* cubic Y2O3 [Ia-3], F on O's site next to interstitial H, charge -1, spin 1/2, about C1 symmetry, nucleus: O with 4 Y at 2.22 to 2.30 Å, 4.05 Å from the atom with the most spin: HSE06 isotropic ¹⁷O hyperfine coupling a -14.9 MHz, axial ¹⁷O hyperfine coupling b (A∥ = a + 2b) -3.47 MHz, net spin on the atom (in its Voronoi cell) 0.064 electrons, net s spin on the atom (in its PAW sphere) 0.002 electrons, net p spin on the atom (in its PAW sphere) 0.013 electrons
* baddeleyite (zirconium(IV) oxide), fluorine replacing oxygen next to magnesium replacing zirconium (F_O–Mg_Zr), charge 0, spin 1/2, on the O site with 3 Zr at a mean 2.09 Å, about C1 symmetry, nucleus: O with 1 Mg at 2.18 Å and 2 Zr at 2.20 to 2.25 Å, with the most spin: PBEsol on HSE06 geometries (remark: this charge is never the stable one) isotropic ¹⁷O hyperfine coupling a -22.1 MHz, axial ¹⁷O hyperfine coupling b (A∥ = a + 2b) -91.3 MHz, quadrupole coupling eQVzz/h of ¹⁷O -10.3 MHz, net spin on the atom (in its Voronoi cell) 0.632 electrons
* quartz-type germanium(IV) oxide, magnesium replacing germanium (Mg_Ge), charge +1, spin 3/2, about C2 symmetry, nucleus: O with 2 Ge at 1.73 to 1.75 Å, 2.68 Å from the atom with the most spin, mean of 2 alike: DD-PBE0 on HSE06 geometries (remark: a lower, rearranged state exists; the ground state is unsure) isotropic ¹⁷O hyperfine coupling a -1.85 MHz, axial ¹⁷O hyperfine coupling b (A∥ = a + 2b) -2.36 MHz, quadrupole coupling eQVzz/h of ¹⁷O -7.30 MHz, net spin on the atom (in its Voronoi cell) 0.034 electrons
* monoclinic HfO2 [P21/c], Mg on Hf's site next to Ta on Hf's site, charge 0, spin 1/2, about C1 symmetry, nucleus: O with 1 Mg at 2.16 Å and 2 Hf at 2.17 to 2.23 Å, with the most spin: r2SCAN on HSE06 geometries (remark: this charge is never the stable one; in a test radical the isotropic part was over 25% off the all-electron value) isotropic ¹⁷O hyperfine coupling a -91.2 MHz, axial ¹⁷O hyperfine coupling b (A∥ = a + 2b) -117 MHz
* ordered Hf₀.₅Zr₀.₅O₂ [Pc, no. 7], carbon replacing oxygen next to scandium replacing hafnium (C_O–Sc_Hf), polar orthorhombic phase, Hf and Zr in alternate (001) planes, charge +2, spin 1/2, on the O site with 1 Hf and 2 Zr at a mean 2.11 Å, about C1 symmetry, nucleus: O with 1 C at 1.36 Å, 1 Sc at 2.17 Å, 1 Hf at 2.21 Å and 1 Zr at 2.60 Å, 1.36 Å from the atom with the most spin: DD-PBE0 on HSE06 geometries isotropic ¹⁷O hyperfine coupling a -12.0 MHz, axial ¹⁷O hyperfine coupling b (A∥ = a + 2b) -19.4 MHz, quadrupole coupling eQVzz/h of ¹⁷O -7.31 MHz, net spin on the atom (in its Voronoi cell) 0.112 electrons
* θ-aluminum(III) oxide, nitrogen replacing oxygen next to an aluminum vacancy defect (N_O–Vac_Al), charge -3, spin 1/2, on the Al site with 4 O at a mean 1.77 Å and the O site with 3 Al at a mean 1.83 Å, about Cs symmetry, nucleus: O with 4 Al at 1.78 to 2.06 Å, 2.56 Å from the atom with the most spin: DD-PBE0 on HSE06 geometries isotropic ¹⁷O hyperfine coupling a -12.6 MHz, axial ¹⁷O hyperfine coupling b (A∥ = a + 2b) -3.29 MHz, quadrupole coupling eQVzz/h of ¹⁷O -0.97 MHz, net spin on the atom (in its Voronoi cell) 0.018 electrons
* sinoite (disilicon dinitride oxide), aluminum replacing silicon next to boron replacing silicon (Al_Si–B_Si), charge +1, spin 3/2, about C1 symmetry, nucleus: O with 2 Si at 1.60 to 1.64 Å, 4.62 Å from the atom with the most spin: HSE06 isotropic ¹⁷O hyperfine coupling a -3.90 MHz, axial ¹⁷O hyperfine coupling b (A∥ = a + 2b) -1.79 MHz, quadrupole coupling eQVzz/h of ¹⁷O -5.08 MHz, field-gradient asymmetry η 0.25, net spin on the atom (in its Voronoi cell) 0.028 electrons, net s spin on the atom (in its PAW sphere) 0.002 electrons
* tetragonal strontium titanium trioxide, chromium replacing titanium (Cr_Ti), charge -1, spin 3/2, about C1 symmetry, nucleus: O with 1 Ti at 1.90 Å, 1 Cr at 1.97 Å and 3 Sr at 2.65 to 2.75 Å, 1.97 Å from the atom with the most spin, mean of 3 alike: PBEsol on HSE06 geometries (remark: some of the distortion may be the host's own; its structure isn't quite that of the measured centre) isotropic ¹⁷O hyperfine coupling a 2.69 MHz, axial ¹⁷O hyperfine coupling b (A∥ = a + 2b) 1.21 MHz, quadrupole coupling eQVzz/h of ¹⁷O -2.00 MHz, net spin on the atom (in its Voronoi cell) 0.028 electrons
* rutile tin(IV) oxide [P4₂/mnm, no. 136], sulfur replacing oxygen (S_O), charge +1, spin 1/2, about C2v symmetry, nucleus: O with 3 Sn at 2.07 to 2.08 Å, 2.9 Å from the atom with the most spin, mean of 4 alike: HSE06 (remark: this charge is never the stable one) isotropic ¹⁷O hyperfine coupling a -3.21 MHz, axial ¹⁷O hyperfine coupling b (A∥ = a + 2b) -4.19 MHz, quadrupole coupling eQVzz/h of ¹⁷O 6.24 MHz, field-gradient asymmetry η 0.05, net spin on the atom (in its Voronoi cell) 0.022 electrons, net s spin on the atom (in its PAW sphere) 0.001 electrons
* A-type lanthanum sesquioxide, silicon replacing lanthanum next to an oxygen vacancy defect (Si_La–Vac_O), charge +2, spin 1/2, on the O site with 6 La at a mean 2.73 Å, about Cs symmetry, nucleus: O with 4 La at 2.35 to 2.45 Å, 2.35 Å from the atom with the most spin: PBEsol on HSE06 geometries isotropic ¹⁷O hyperfine coupling a -6.73 MHz, axial ¹⁷O hyperfine coupling b (A∥ = a + 2b) -0.80 MHz, quadrupole coupling eQVzz/h of ¹⁷O -0.76 MHz, net spin on the atom (in its Voronoi cell) 0.008 electrons
* β-gallium sesquioxide, silver replacing gallium (Ag_Ga), charge +1, spin 1/2, on the Ga site with 6 O at a mean 2.00 Å, about C1 symmetry, nucleus: O with 2 Ga at 1.87 to 2.00 Å and 1 Ag at 2.00 Å, 3.23 Å from the atom with the most spin: PBEsol on HSE06 geometries isotropic ¹⁷O hyperfine coupling a -13.6 MHz, axial ¹⁷O hyperfine coupling b (A∥ = a + 2b) -8.53 MHz, net spin on the atom (in its Voronoi cell) 0.050 electrons
* rock salt magnesium monoxide, scandium replacing magnesium next to titanium replacing magnesium (Sc_Mg–Ti_Mg), charge 0, spin 3/2, about C2v symmetry, nucleus: O with 5 Mg at 2.09 to 2.12 Å and 1 Sc at 2.22 Å, 4.59 Å from the atom with the most spin, mean of 2 alike: PBEsol on HSE06 geometries isotropic ¹⁷O hyperfine coupling a -0.06 MHz, axial ¹⁷O hyperfine coupling b (A∥ = a + 2b) -0.31 MHz, quadrupole coupling eQVzz/h of ¹⁷O -0.19 MHz, net spin on the atom (in its Voronoi cell) 0.014 electrons
* tetragonal zirconium(IV) silicate [I4₁/amd, no. 141], phosphorus replacing silicon next to an oxygen vacancy defect (P_Si–Vac_O), charge 0, spin 1/2, about Cs symmetry, nucleus: O with 1 Si at 1.63 Å and 2 Zr at 2.12 to 2.28 Å, 5.77 Å from the atom with the most spin: DD-PBE0 on HSE06 geometries isotropic ¹⁷O hyperfine coupling a -11.5 MHz, axial ¹⁷O hyperfine coupling b (A∥ = a + 2b) -0.64 MHz, quadrupole coupling eQVzz/h of ¹⁷O -2.99 MHz, net spin on the atom (in its Voronoi cell) 0.006 electrons
* alpha-quartz silicon(IV) oxide, gallium replacing silicon next to magnesium replacing silicon (Ga_Si–Mg_Si), charge 0, spin 1/2, about C1 symmetry, nucleus: O with 1 O at 1.33 Å and 1 Mg at 2.13 Å, part of the defect and with the most spin: DD-PBE0 on HSE06 geometries isotropic ¹⁷O hyperfine coupling a -71.1 MHz, axial ¹⁷O hyperfine coupling b (A∥ = a + 2b) -120 MHz, quadrupole coupling eQVzz/h of ¹⁷O 18.5 MHz, net spin on the atom (in its Voronoi cell) 0.701 electrons